First-principles data

1. tantalum carbide (Fm-3m), free-standing (110) slab, 1.11 nm thick,, number of atomic layers: 7, T: 300 K, transport axis: [1-10]: RPBE on rescaled r2SCAN geometries (remark: not checked against measurements) ballistic conductance per width 9.03 G₀/nm, ballistic conductance per cross-sectional area 0.628 ×10¹⁵ S/m², ratio to the bulk's ballistic conductance per area 0.594, ratio to the bulk's conductivity (at the same constant relaxation time) 0.303
2. monoclinic HfO2 (P21/c), Lu on Hf's site next to Nb on Hf's site, charge +1, spin 1/2, about C1 symmetry, nucleus: Lu with 7 O at 2.15 to 2.33 Å, part of the defect, 2.33 Å from the atom with the most spin: r2SCAN on HSE06 geometries net spin on the atom (in its Voronoi cell) 0.004 electrons
3. amorphous gallium zinc oxide with an atomic Ga:Zn ratio of 2:1, O atom (bonded to 3 Ga; 3.57 Å from the defect) at interstitial H (charge -1; as a hydroxyl; nearest metals Ga at 2.3 Å, Zn at 2.4 Å, Ga at 2.5 Å, Ga at 2.5 Å and Zn at 2.7 Å): DFT-r2SCAN (remark: such values missed their lab check; a learned potential made the glass; metals trap two of the electrons; includes a lasting rearrangement of the glass) quadrupole coupling C_Q of ¹⁷O 6.38 MHz, field-gradient asymmetry η 0.07
4. fluorinated wurtzite-phase ZnO(10-10) carrying 11.9 F/nm², surface O atom (bonded to 2 Zn, and to B of the adsorbate; 1.5 Å below the adsorbate-free surface's top heavy atom) beside reacted BCl3 (split into BCl2 (on O) and Cl (on Zn)), coverage = 0.75/nm2: r2SCAN ΔSCF on r2SCAN+rVV10 geometries (remark: its lab check passed, but had no case like this; the surface is metastable, as it has a lower form; other products may be lower) core-level O 1s binding energy (from the vacuum level of the adsorbate-free surface, calibrated to one measured line) 538.79 eV, core-level O 1s binding-energy shift (relative to the substrate's own line) 1.62 eV, initial-state part of the O 1s shift (relative to the substrate's own line) 0.72 eV, final-state (screening) part of the O 1s shift (relative to the substrate's own line) 0.90 eV
5. Mg/Hf co-substituted AlN in the layered hexagonal phase, kept flat, with cation-site fractions of 8.33% and 8.33%, respectively, epitaxially strained to the (0001) plane of the wurtzite phase at +3% biaxial strain, single Al₄₀Mg₄Hf₄N₄₈ SQS: r2SCAN+rVV10 effective coordination number of N 4.1, mean bond length of N 1.926 Å
6. amorphous InGaZnO_x (In/Ga/Zn molar ratio 2/3/1), O atom (neighbours In at 2.02 Å (which has 4 O), In at 2.08 Å (6 O), In at 2.18 Å (6 O)), defect-free quenched configuration #4, spectral broadening 1 eV, measured ZnO peak used as the energy calibration standard: r2SCAN with a full core hole (remark: such values missed their lab check; a learned potential made the glass) onset of the O K-edge absorption (where the cross-section reaches 0.25 Mb) 531.01 eV, centroid of the O K-edge absorption (over 528 to 548 eV) 538.42 eV, peak energy of the O K-edge absorption (1st of 4 peaks) 533.1 eV, peak energy of the O K-edge absorption (2nd of 4 peaks) 537.7 eV, peak energy of the O K-edge absorption (3rd of 4 peaks) 540.3 eV, peak energy of the O K-edge absorption (4th of 4 peaks) 545.1 eV
7. amorphous InGaZnO_x (In/Ga/Zn molar ratio 1/4/1), O atom (bonded to 1 In and 2 Ga at 1.84 to 2.12 Å), quenched, defect-free, sample ID 5: LAK on r2SCAN geometries (remark: such values missed their lab check; a learned potential made the glass) quadrupole coupling C_Q of ¹⁷O 5.32 MHz
8. amorphous In-Zn oxide (In:Zn = 5:1), O atom (bonded to 4 In at 2.18 to 2.45 Å), defect-free, quenched sample 5: LAK on r2SCAN geometries (remark: such values missed their lab check; a learned potential made the glass; the sign means little, as η is near 1) quadrupole coupling C_Q of ¹⁷O -2.58 MHz
9. gaseous RhBr2, name: rhodium dibromide: G0W0@ωB97X-D3(BJ)//ωB97X-D3(BJ) (remark: not checked against measurements) binding energy of occupied level 13 (counted from the highest, with levels of like energy grouped) 23.9 eV, binding energy of occupied level 14 (counted from the highest, with levels of like energy grouped) 24.3 eV
10. precursor complex in the gas-phase ligand metathesis of WH₂Cl₃ with SiH₄ giving WH₃Cl₂ and SiH₃Cl, spin doublet: ωB97M-V//ωB97X-D3(BJ) (remark: not checked against measurements; a structure keeps a stray imaginary mode; strong spin-orbit coupling is left out) enthalpy at 298 K relative to the separated reactants -13.6 kJ/mol
11. V_O + N near the interface of a-ZrO₂ on a-Al₂O₃, within non-crystalline Al₂O₃, 0.1 Å from interface no. 1: DFT-HSE06 (remark: one site in one model; not checked against measurements) binding energy (positive if bound) relative to a free N atom (charge +1 before and after) 4.72 eV, binding energy (positive if bound) relative to a free N atom (charge 0 before and after) 6.27 eV, binding energy (positive if bound) relative to a free N atom (charge -1 before and after) 8.60 eV, binding energy (positive if bound) relative to a free N atom (Fermi level at the CBM of amorphous ZrO2) 8.60 eV
12. W on Zn's site with added H near the interface of amorphous Al2O3 on amorphous InGaZn4O7, 2.7 Å into the amorphous InGaZn4O7 from interface 1: HISS (remark: one site in one model; shallow levels aren't counted; includes a wider rearrangement of the stack) stable charge across the gap of amorphous InGaZn4O7 5 e